Computed values

## hexagonal W₄Mo₃N₇ [P6̄m2, #187], P6̄m2 configuration, 14% heteroatomic pairs
revPBE results
remark: doubtful: it includes the strain energy of another functional's geometry
energy relative to the P-6m2 order with 21% unlike pairs: 4.297 meV/atom